Formula	Space group	System	Functional	Remark	Result
uncovered (110) face of molybdenum	-	gain peak (mostly the rock of CH3 bonded to C; the lower in wavenumber of 2 such) in the infrared difference spectrum (after less before, reacting groups only, field normal to the surface, 20 cm-1 line width) of the step AlMe2(OiPr) → AlMe(OiPr)* + Me*, 1.1 nm² cell	r²SCAN+rVV10	such values missed their lab check in r2SCAN+rVV10; the product may have lower forms	harmonic frequency ω 1107 cm⁻¹
α-cristobalite SiO2(101) with a single-silanol density of 4.9 nm⁻²	-	band of the rock of CH3 bonded to Hf (the higher in wavenumber of 2 such; one mode per cell) at the reacting site after the step O-H* + Hf(MeCp)2Me(OMe) → O-Hf(MeCp)2Me* + MeOH, 1.6 nm² cell	rev-vdW-DF2	such values missed their lab check in r2SCAN+rVV10; the product may have lower forms	harmonic frequency ω 741 cm⁻¹
cubic scandium(III) oxide	#206	pair made of interstitial hydrogen and aluminum at the scandium position, charge +1, C1 symmetry, local vibrational mode: the highest of 3, mainly a stretch of O-H	HSE06 at r²SCAN's lattice	rough, as the stretch pulls hard on its neighbours	harmonic frequency ω 3320 cm⁻¹
(2×1)-reconstructed Si(100) surface with each dimer atom capped by a single H	-	band of the Mo-Cl stretch of Cl bonded to Mo (one mode per cell) at the reacting site after the step Si-H* + MoOCl4 → Si-MoOCl3* + HCl, 1.2 nm² cell	r²SCAN+rVV10	the product may have lower forms	harmonic frequency ω 395 cm⁻¹; harmonic band position after H → D exchange 394 cm⁻¹
4H-SiC	P63mc	Cl on C's site next to P on Si's site, 4H polytype, charge 0, Cs symmetry, local vibrational mode: the highest of 3, mostly of atoms other than the defect's P, in a phonon gap	RPBE at r²SCAN's lattice	its lab check passed, but had no case like this	harmonic frequency ω 668 cm⁻¹
amorphous InGaZnO4 with 6.9 OH/nm²	-	loss peak (mostly the O-H stretch of OH bonded to Ga and In; the higher in wavenumber of 2 such) in the infrared difference spectrum (after less before, reacting groups only, field normal to the surface, 20 cm-1 line width) of the step O-H* + AlMe3 → O-AlMe2* + CH4, 1.2 nm² cell	r²SCAN+rVV10	such values missed their lab check in r2SCAN+rVV10; one small patch, and a learned potential made the glass; the product may have lower forms	harmonic frequency ω 3800 cm⁻¹
β-Si3N4(0001) with 6.0 NH2 and 6.0 NH per nm²	-	loss peak (mostly the N-H stretch of hydrogen-bonded NH2 bonded to Si; the higher in wavenumber of 2 such) in the infrared difference spectrum (after less before, reacting groups only, field normal to the surface, 20 cm-1 line width) of the step N-H* + N-Hf(NH2)3* → (N)2Hf(NH2)2* + NH3 (earlier: HfCl4 binds at N-H and loses Cl as HCl, then NH3 replaces the grafted group's Cl with NH2, releasing HCl (three times)), 1.5 nm² cell	r²SCAN+rVV10	such values missed their lab check in r2SCAN+rVV10; the product may have lower forms	harmonic frequency ω 3338 cm⁻¹
wurtzite aluminium nitride	-	pair made of silicon at the aluminum position and boron at the aluminum position, charge +1, C1 symmetry, local vibrational mode: the 4th highest of 4, mostly of atoms other than the defect's B and Si, in a phonon gap	r2SCAN meta-GGA	its lab check passed, but had no case like this	harmonic frequency ω 593 cm⁻¹
C	Fd-3m	O on C's site next to Sn on C's site, charge -2, C1 but nearly Cs symmetry, further mode above the host's phonon bands: the only one, largest on a C with 4 C as neighbours	r2SCAN meta-GGA	-	harmonic frequency ω 1407 cm⁻¹
aminated monoclinic HfO2(001) covered with bridging NH2 (3.8 per nm²) and bridging OH (3.8 per nm²)	-	band of the scissor of NH2 bonded to two Hf (one mode per cell) at the reacting site after the step N-H* + MoO2Cl2 → N-MoO2Cl* + HCl, 1.1 nm² cell	r²SCAN+rVV10	such values missed their lab check in r2SCAN+rVV10; the product may have lower forms	harmonic frequency ω 1563 cm⁻¹; harmonic band position after H → D exchange 1149 cm⁻¹
uncovered (0001) face of ruthenium	-	band of the Si-C stretch of CH3 bonded to Si (one mode per cell) at the reacting site before the step SiMe3* → SiMe2* + Me* (earlier: SiMe3(NMe2) dissociates at its bond to NMe2), 1.0 nm² cell	rev-vdW-DF2	such values missed their lab check in r2SCAN+rVV10	harmonic frequency ω 644 cm⁻¹
O/Ir(111) at θ = 1/4 ML, fcc hollow sites, (2×2)	-	band of the bend of CH bonded to two C, Ir and Pt (the 3rd highest in wavenumber of 4 such; one mode per cell) at the reacting site after the step Pt(MeCp)Me3 → C9H15Pt* + H* (Pt(MeCp)Me3 dissociates at a C-H bond of the ring's methyl), 1.0 nm² cell	r²SCAN+rVV10	such values missed their lab check in r2SCAN+rVV10; the product may have lower forms	harmonic frequency ω 921 cm⁻¹
theta-aluminium oxide	-	pair made of interstitial hydrogen and a vacant aluminum site, charge -2, Cs symmetry, local vibrational mode: the only one, mainly a stretch of O-H	RPBE at r²SCAN's lattice	-	harmonic vibrational frequency (100-site supercell, single k-point) 3670 cm⁻¹
bare m-ZrO2(-111)	-	band of the symmetric N-C stretch of CH3 bonded to N (one mode per cell) at the reacting site after the step SiMe3(NMe2) → SiMe3* + NMe2*, 1.3 nm² cell	DFT (PBEsol)	such values missed their lab check in r2SCAN+rVV10; the product may have lower forms	harmonic frequency ω 892 cm⁻¹
uncovered (111) face of aluminum	-	band of the umbrella of CH3 bonded to Al (one mode per cell) at the reacting site after the step SiMe3* → SiMe2* + Me* (earlier: SiMe3(NMe2) dissociates at its bond to NMe2), 1.1 nm² cell	rev-vdW-DF2	such values missed their lab check in r2SCAN+rVV10; the product may have lower forms	harmonic frequency ω 1156 cm⁻¹
clean h-La2O3(0001) surface	-	band of the antisymmetric N-C stretch of CH3 bonded to N (mixed with the rock of CH3 bonded to N; one mode per cell) at the reacting site after the step SiMe3(NMe2) → SiMe3* + NMe2*, 1.2 nm² cell	rev-vdW-DF2	such values missed their lab check in r2SCAN+rVV10; the product may have lower forms	harmonic frequency ω 1131 cm⁻¹
ZB indium monophosphide	-	pair made of oxygen at the phosphorus position and oxygen at the phosphorus position, charge +2, C2v symmetry, local vibrational mode: the 2nd highest of 6, shared by the defect's O and O	HSE06 at r²SCAN's lattice	the structure may be metastable in r2SCAN	harmonic vibrational frequency (64-site supercell, single k-point) 401 cm⁻¹
wurtzite gallium mononitride	-	pair made of silicon at the gallium position and iron at the gallium position, charge 0, C1 symmetry, local vibrational mode: the 2nd highest of 8, mainly a stretch of N-Si	HSE06 at r²SCAN's lattice	may lie within the host's longitudinal optical band	harmonic frequency ω 777 cm⁻¹
α-germanium	-	pair made of a substitutional silicon dopant and a substitutional silicon dopant, at the measured lattice, charge 0, D3d symmetry, local vibrational mode: the highest of 3, shared by the defect's Si and Si	DFT (PBEsol)	-	harmonic vibrational frequency (64-site supercell, single k-point) 446 cm⁻¹